crystal & symmetry & case & method & remark & result & measured \\
\hline
Fe6PtNi & P4/mmm, #123 & neutral antisite Ni on the Pt sublattice (Ni_Pt), 32-atom host supercell & PBEsol & - & maximum atomic displacement in the host lattice 0.072 Å & - \\
Nb(110) surface & - & 4.7 Å slab & r2SCAN & doubtful: it includes the strain energy of another functional's geometry & γ_surf 2.22 J/m² & Nb (Im-3m): mean surface energy 2.1 J/m² (high temperature, near melting point) \\
TiMo2 & Fmmm, #69 & - & AM05 & - & mean density of states in a window of roughly ±0.4 eV centred on E_F 0.962 states/eV per atom & - \\
α-MoGe2(100) surface & - & 6.3 Å slab & PET-MAD-S 1.6 (machine-learned potential) & - & γ_surf 1.72 J/m² & - \\
GaAlN2 & P3m1 & In substituting for Ga (site 1 of 2), 1 in 8 & MACE-MPA-0 (machine-learned potential) & - & ΔE_sub 1.67 eV & - \\
Sn4SeS7 & - & 2D slab & LDA & doubtful & IP 6.67 eV & - \\
RhCo(001) surface & C2/m, #12 & 11.8 Å slab & r2SCAN & - & net magnetization 1.41 μ_B/atom & - \\
LiSrAl3P4 & P-43m, #215 & - & PBEsol & - & ΔH_f -0.53 eV per atom & - \\
beta-Ag2Te & P21/c & (010) surface, 6.6 Å film & PET-MAD-S 1.6 (machine-learned potential) & - & γ_surf 0.24 J/m² & - \\
NaMgF3(001) surface & Pnma, #62 & 8.0 Å slab & r2SCAN & - & electron affinity 1.66 eV & - \\
RuVCN & P3m1, #156 & Sb replacing vanadium (Sb_V) (next to 6 N), 1 of 8 replaced & rSCAN & doubtful: the average over energy may be far from the value at the Fermi level itself, and can even change the other way & mean density of states in a window of roughly ±0.4 eV centred on E_F 0.591 states/eV per atom & - \\
Ta3SbO10 & Pm, #6 & N replacing O (N_O) (site 1 of 10), 5% N doping & HSE06@PBE & - & computed widest DOS gap near the Fermi level E_F 2.188 eV; computed energy of the lowest unoccupied state relative to the highest occupied state 2.188 eV; M_tot per cell 1 Bohr magnetons; largest atomic spin magnetic moment 0.326 Bohr magnetons & - \\
CoNiGeSi(010) surface & Pmn2_1, #31 & 5.3 Å slab & PBEsol & - & γ_surf 2.33 J/m² & - \\
BiSb3Te4Se2 & - & 2D slab & PBEsol & - & electron affinity 4.48 eV & - \\
Sn3GeSe8 & P2/m, #10 & - & r2SCAN+D3(BJ) & - & cell volume per atom 25.5 Å3/atom & - \\
InBi & P6_3/mmc, #194 & - & LDA & doubtful: it includes the strain energy of another functional's geometry & ΔH_f 0.08 eV per atom & - \\